r2SCAN run on AgCuInSc (F-43m) finished: ΔH_f = -0.32 eV/atom
LDA run on ordered PtIn1.5Ga0.5 (Pn-3m) (remark: doubtful: it includes the strain energy of another functional's geometry) finished: ΔH_f = -0.44 eV/atom
MACE-MPA-0 (machine-learned potential) run on AgAuBr2CuI2 (P-4), superlattice with 2/2 periodicity (remark: doubtful: it relaxed to a cell whose proportions differ from the given one's by over 8%) finished: ΔH_f = -0.32 eV/atom
r2SCAN run on Ba2Cu3 (R-3m) finished: ΔH_f = 0.07 eV/atom
AM05 run on MgOSc2 (R-3m) (remark: doubtful: it includes the strain energy of another functional's geometry) finished: ΔH_f = -1.55 eV/atom
PBEsol run on CCr2N (C2/m), superlattice with 2/2 periodicity finished: ΔH_f = -0.43 eV/atom
PET-OMAD-S (machine-learned potential) run on CdHgMgSe4Zn (Pm), superlattice with 2/2 periodicity finished: ΔH_f = -0.65 eV/atom
MACE-MPA-0 (machine-learned potential) run on Cu2AuGaSe2S2 (P-42m), 2 + 2 superlattice finished: ΔH_f = -0.27 eV/atom
PBEsol run on 3R-copper aluminum dioxide finished: ΔH_f = -2.11 eV/atom
MACE-MPA-0 (machine-learned potential) run on CdPb2S2Se2Sn (P2/m), superlattice with 2/2 periodicity finished: ΔH_f = -0.49 eV/atom
RPA@r²SCAN run on MnNb2Zr (P4/mmm) finished: ΔH_f = 0.04 eV/atom
PBEsol run on chalcopyrite silver thioaluminate finished: ΔH_f = -0.76 eV/atom